DFT results

r²SCAN predicts that tetragonal ScHfAg4 (P4/mmm) has a Bader partial charge averaged over Sc sites of 1.59 e, a Bader partial charge averaged over Hf sites of 1.55 e and a Bader partial charge averaged over Ag sites of -0.78 e.

r²SCAN gives AgUO2(AsO4) (P-1) a Bader partial charge averaged over Ag sites of 0.77 e, a Bader partial charge averaged over U sites of 3.09 e, a Bader partial charge averaged over As sites of 2.87 e and a Bader partial charge averaged over O sites of -1.12 e.

r²SCAN gives cubic YTiAl4 (F-43m) a Bader partial charge averaged over Y sites of 1.39 e, a Bader partial charge averaged over Ti sites of 0.87 e and a Bader partial charge averaged over Al sites of -0.57 e.

r²SCAN gives tetragonal Hf2Ta2Rh (I4/mmm) a Bader partial charge averaged over Hf sites of 1.19 e, a Bader partial charge averaged over Ta sites of -0.36 e and a Bader partial charge averaged over Rh sites of -1.65 e.

r²SCAN predicts that rhombohedral BaZnCr2O8 (R-3) has a Bader partial charge averaged over Ba sites of 1.69 e, a Bader partial charge averaged over Zn sites of 1.49 e, a Bader partial charge averaged over Cr sites of 2.17 e and a Bader partial charge averaged over O sites of -0.94 e.

r²SCAN predicts that Y3Au4Sn4 (Immm) has a Bader partial charge averaged over Y sites of 1.70 e, a Bader partial charge averaged over Au sites of -0.99 e and a Bader partial charge averaged over Sn sites of -0.29 e.

r2SCAN+rVV10 predicts that orthorhombic RbNaCaCl4 (Imma) has a Bader partial charge averaged over Rb sites of 0.87 e, a Bader partial charge averaged over Na sites of 0.89 e, a Bader partial charge averaged over Ca sites of 1.60 e and a Bader partial charge averaged over Cl sites of -0.84 e.

r²SCAN gives oP10-CrB4 a Bader partial charge averaged over Cr sites of 0.97 e and a Bader partial charge averaged over B sites of -0.24 e.